Q: What does r²SCAN+rVV10 with HSE06 band edges give for Cmcm ZrSi(010) on C2/c SrGeO3(11-1) (remark: this method failed a lab check: a barrier's change between two metals on one substrate)?
A: The electron barrier is 1.58 eV and the hole barrier is 3.69 eV.